Computed values

silicon-rich a-SiN:H ([H] = 13 at.%, cell composition Si₅₂N₅₆H₁₆), reaction Si-Si + HCl → Si-Cl + H-Si of one molecule with one Si-Si bond, for cleavage of one typical 2.41 Å bond between the Si under attack (bound to 1 H, 2 N, 1 Si) and the departing Si (bound to 3 N, 1 Si, at 107°, 110° and 111° to that bond); rev-vdW-DF2 on r2SCAN+rVV10 geometries (remark: not checked against measurements; the glass is a bond-switching model); reactant complex energy with respect to the isolated molecule and the empty glass: 1.59 eV